Calculated properties

At the r2SCAN+rVV10 level, the reaction Si-CH3 + H2S → Si-SH + CH4 of one molecule with one Si-CH3 bond in OSG (SiCOH) with one methyl group per Si atom (modeled as Si22C22O33H66) (representative 1.84 Å Si–C bond, attacked Si with O at 1.62, 1.63, 1.63 Å and C at 1.84 Å, leaving C bonded to 3 H and 1 Si, angles to the bond 111°, 111°, 111°) (remark: not checked against measurements; the glass is a bond-switching model) shows an energy of the molecule beside the bond before it reacts (relative to the free gas and the empty glass) of -0.26 eV.
At the r2SCAN on r2SCAN+rVV10 geometries level, the reaction Si-N + HBr → Si-Br + H-N of one molecule with one Si-N bond in amorphous SiOCN with 11% H (modelled as Si40O40N18C10H14) (at one 1.78 Å bond picked as typical, with the attacked Si bonded to 1 O, 2 N and 1 C, and the leaving N to 3 Si at angles of 109° and 126° to the bond) (remark: not checked against measurements; the glass is a bond-switching model) shows an energy of the molecule beside the bond before it reacts (relative to the free gas and the empty glass) of -0.28 eV.
At the r2SCAN+rVV10 level, the reaction Ga-O + NH3 → Ga-NH2 + H-O of one molecule with one Ga-O bond in non-crystalline Ga2O3 (breaking one 1.78 Å bond, chosen for its low saddle-point energy, between an attacked Ga with 4 O ligands and a leaving O linking 2 Ga at an angle of 140°) (remark: not checked against measurements; a learned potential made the glass; other bonds change too; the search is unsure in glasses with a metal) shows an energy of the molecule beside the bond before it reacts (relative to the free gas and the empty glass) of -0.22 eV.
At the r2SCAN on r2SCAN+rVV10 geometries level, the reaction S-S + HBr → S-Br + H-S of one molecule with one S-S bond in non-crystalline GeS2 (at one 2.06 Å bond picked as typical, with the attacked S bonded to 2 S, and the leaving S to 1 S and 1 Ge at an angle of 96° to the bond) (remark: not checked against measurements; a learned potential made the glass) shows an energy of the molecule beside the bond before it reacts (relative to the free gas and the empty glass) of 0.21 eV.
At the r2SCAN on r2SCAN+rVV10 geometries level, the reaction Si-N + HBr → Si-Br + H-N of one molecule with one Si-N bond in non-crystalline Si4O5N2 (one bond of length 1.75 Å, chosen for low product energy, between the attacked Si (bound to 2 O and 2 N) and the departing N (bound to 3 Si, at 88° and 137° to the bond)) (remark: not checked against measurements; a learned potential made the glass) shows an energy of the molecule beside the bond before it reacts (relative to the free gas and the empty glass) of 0.07 eV.
According to r2SCAN on r2SCAN+rVV10 geometries, the reaction Si-O + NH3 → Si-NH2 + H-O of one molecule with one Si-O bond in amorphous CaMgSi2O6 (at one 1.6 Å bond picked as typical, with the attacked Si bonded to 4 O, and the leaving O to 1 Si, 1 Mg and 1 Ca at angles of 118° and 144° to the bond) (remark: not checked against measurements; a learned potential made the glass; other bonds change too; the search is unsure in glasses with a metal) has an energy of the molecule beside the bond before it reacts (relative to the free gas and the empty glass) of 0.82 eV.
According to PBE0-D3(BJ) on r2SCAN+rVV10 geometries, the reaction Si-Si + HCl → Si-Cl + H-Si of one molecule with one Si-Si bond in hydrogenated amorphous silicon, with 10% H (modelled as H12Si108) (at one 2.29 Å bond picked as typical, with the attacked Si bonded to 1 H and 3 Si, and the leaving Si to 4 Si at angles of 103°, 113° and 123° to the bond) (remark: not checked against measurements; a learned potential made the glass; some cells of the glass have a lower form) has an energy of the molecule beside the bond before it reacts (relative to the free gas and the empty glass) of 0.63 eV.
According to PBE0-D3(BJ) on r2SCAN+rVV10 geometries, the reaction Si-O + HCl → Si-Cl + H-O of one molecule with one Si-O bond in regular-density glassy SiO2 (structure created by bond switching) (at a typical Si–O–Si linkage of 146°, breaking bond 1.61 Å, target Si bonded to 4 O, leaving O to 2 Si) (remark: not checked against measurements; the glass is a bond-switching model) has an energy of the molecule beside the bond before it reacts (relative to the free gas and the empty glass) of 0.73 eV.
According to r2SCAN on r2SCAN+rVV10 geometries, the reaction Zn-O + H2 → Zn-H + H-O of one molecule with one Zn-O bond in non-crystalline InGaZnO4 (for one 1.97 Å Zn–O bond chosen for a low-energy transition state, attacked Zn bonded to 4 O, leaving O bonded to 2 Zn and 2 In at 84°, 113° and 166° to that bond) (remark: not checked against measurements; a learned potential made the glass; the search is unsure in glasses with a metal) has an energy of the molecule beside the bond before it reacts (relative to the free gas and the empty glass) of 0.28 eV.
At the r2SCAN on r2SCAN+rVV10 geometries level, the reaction Al-O + CH3OH → Al-OCH3 + H-O of one molecule with one Al-O bond in non-crystalline LaAlO3 (at one 1.78 Å bond picked for a low transition state and for a low product, with the attacked Al bonded to 4 O, and the leaving O to 3 Al and 1 La at angles of 91°, 92° and 175° to the bond) (remark: not checked against measurements; a learned potential made the glass; the search is unsure in glasses with a metal) shows an energy of the molecule beside the bond before it reacts (relative to the free gas and the empty glass) of 0.56 eV.
According to r2SCAN on r2SCAN+rVV10 geometries, the reaction As-Se + NH3 → As-NH2 + H-Se of one molecule with one As-Se bond in non-crystalline As2Se3 (at one 2.43 Å bond selected for low transition-state and product energies, attacked As coordinated by 3 Se, leaving Se by 2 As, As–Se–As angle 91°) (remark: not checked against measurements; a learned potential made the glass) has an energy of the molecule beside the bond before it reacts (relative to the free gas and the empty glass) of 0.00 eV.
According to r2SCAN+rVV10, the reaction Si-O + NH3 → Si-NH2 + H-O of one molecule with one Si-O bond in amorphous Zn2SiO4 (at one 1.65 Å bond picked for a low product, with the attacked Si bonded to 4 O, and the leaving O to 1 Si and 2 Zn at angles of 119° and 123° to the bond) (remark: not checked against measurements; a learned potential made the glass; other bonds change too; the search is unsure in glasses with a metal) has an energy of the molecule beside the bond before it reacts (relative to the free gas and the empty glass) of 1.27 eV.
According to r2SCAN+rVV10, the reaction Nb-O + HF → Nb-F + H-O of one molecule with one Nb-O bond in amorphous Nb2O5 (at one 2 Å bond picked as typical, with the attacked Nb bonded to 6 O, and the leaving O to 2 Nb at an angle of 163° to the bond) (remark: not checked against measurements; a learned potential made the glass; other bonds change too; the search is unsure in glasses with a metal) has an energy of the molecule beside the bond before it reacts (relative to the free gas and the empty glass) of -0.86 eV.
At the PBE0-D3(BJ) on r2SCAN+rVV10 geometries level, the reaction Ta-N + H2 → Ta-H + H-N of one molecule with one Ta-N bond in non-crystalline Ta3N5 (for one representative 2.18 Å Ta–N bond, attacked Ta coordinated by 6 N, leaving N by 3 Ta, at 92° and 95° to the breaking bond) (remark: not checked against measurements; a learned potential made the glass; the search is unsure in glasses with a metal) shows an energy of the molecule beside the bond before it reacts (relative to the free gas and the empty glass) of 1.21 eV.
At the r2SCAN+rVV10 level, the reaction Si-CH3 + HBr → Si-Br + CH4 of one molecule with one Si-CH3 bond in carbon-doped oxide (SiCOH) with one CH3 for every three Si (amorphous Si30C10O55H30 model) (representative scissile bond of 1.83 Å, attacked Si center bearing 3 O and 1 C, departing C bearing 3 H and 1 Si, angled 110°, 111° and 111° from that bond) (remark: not checked against measurements; the glass is a bond-switching model) shows an energy of the molecule beside the bond before it reacts (relative to the free gas and the empty glass) of -0.15 eV.
According to rev-vdW-DF2 on r2SCAN+rVV10 geometries, the reaction Ge-Ge + HF → Ge-F + H-Ge of one molecule with one Ge-Ge bond in non-crystalline GeSe (at one 2.59 Å bond selected for low transition-state energy, attacked Ge coordinated by 2 Se and 1 Ge, leaving Ge by 3 Se and 1 Ge, its other bonds at 107°, 116° and 122° to the breaking bond) (remark: not checked against measurements; a learned potential made the glass) has an energy of the molecule beside the bond before it reacts (relative to the free gas and the empty glass) of -0.09 eV.
At the PBE0-D3(BJ) on r2SCAN+rVV10 geometries level, the reaction La-O + NH3 → La-NH2 + H-O of one molecule with one La-O bond in non-crystalline La2Si2O7 (reaction at one typical 2.43 Å bond, where the attacked La has 8 O ligands and the departing O binds 1 Si and 2 La at 108° and 157° to that bond) (remark: not checked against measurements; a learned potential made the glass; other bonds change too; the search is unsure in glasses with a metal; includes a lasting rearrangement of the glass) shows an energy of the molecule beside the bond before it reacts (relative to the free gas and the empty glass) of 0.93 eV.
At the r2SCAN on r2SCAN+rVV10 geometries level, the reaction Si-O + HBr → Si-Br + H-O of one molecule with one Si-O bond in BPSG (Si28B6P4O75 model, Si:B:P = 14:3:2) (at one Si–O–B site with a 140° angle, chosen for a low-energy product, scissile bond 1.6 Å, 4 O on the attacked Si, 1 B and 1 Si on the leaving O) (remark: not checked against measurements; the glass is a bond-switching model) shows an energy of the molecule beside the bond before it reacts (relative to the free gas and the empty glass) of 0.02 eV.
According to r2SCAN+rVV10, the reaction Si-O + H2 → Si-H + H-O of one molecule with one Si-O bond in non-crystalline MgSiO3 (at a representative 1.63 Å Si–O bond, with the attacked Si coordinated by 4 O, and the leaving O by 1 Si and 2 Mg at 117° and 125° to that bond) (remark: not checked against measurements; a learned potential made the glass; the search is unsure in glasses with a metal) has an energy of the molecule beside the bond before it reacts (relative to the free gas and the empty glass) of 0.38 eV.
According to r2SCAN+rVV10, the reaction Si-Si + HCl → Si-Cl + H-Si of one molecule with one Si-Si bond in a-SiOₓ (x = 1.75, Si40O70 model) (at one representative 2.38 Å bond, attacked Si coordinated to 3 O and 1 Si, leaving Si coordinated to 3 O and 1 Si at 107°, 108° and 118° to that bond) (remark: not checked against measurements; the glass is a bond-switching model) has an energy of the molecule beside the bond before it reacts (relative to the free gas and the empty glass) of -0.12 eV.
According to rev-vdW-DF2 on r2SCAN+rVV10 geometries, the reaction Si-O + CH3OH → Si-OCH3 + H-O of one molecule with one Si-O bond in amorphous SiO2 with one OH group per six Si atoms (Si36O75H6 model) (scission of one 1.61 Å bond chosen for its low-energy product, with 4 O around the attacked silicon and 2 Si subtending 141° at the leaving oxygen) (remark: not checked against measurements; the glass is a bond-switching model) has an energy of the molecule beside the bond before it reacts (relative to the free gas and the empty glass) of -0.28 eV.
According to rev-vdW-DF2 on r2SCAN+rVV10 geometries, the reaction Ti-O + CH3OH → Ti-OCH3 + H-O of one molecule with one Ti-O bond in non-crystalline TiO2 (for one representative 1.97 Å Ti–O bond, attacked Ti coordinated by 6 O, leaving O by 3 Ti, at 102° and 145° to the breaking bond) (remark: not checked against measurements; a learned potential made the glass; other bonds change too; the search is unsure in glasses with a metal) has an energy of the molecule beside the bond before it reacts (relative to the free gas and the empty glass) of 1.83 eV.
At the rev-vdW-DF2 on r2SCAN+rVV10 geometries level, the reaction La-O + NH3 → La-NH2 + H-O of one molecule with one La-O bond in amorphous La2O3 (at one 2.34 Å bond picked as typical, with the attacked La bonded to 7 O, and the leaving O to 4 La at angles of 96°, 102° and 102° to the bond) (remark: not checked against measurements; a learned potential made the glass; other bonds change too; the search is unsure in glasses with a metal) shows an energy of the molecule beside the bond before it reacts (relative to the free gas and the empty glass) of -0.06 eV.
According to r2SCAN+rVV10, the reaction Si-N + H2S → Si-SH + H-N of one molecule with one Si-N bond in non-crystalline Si2N2O (for a single 1.72 Å bond selected for its low transition-state energy, attacked Si coordinated by 1 O and 3 N, leaving N by 3 Si at 87° and 122° to that bond) (remark: not checked against measurements; a learned potential made the glass) has an energy of the molecule beside the bond before it reacts (relative to the free gas and the empty glass) of 0.31 eV.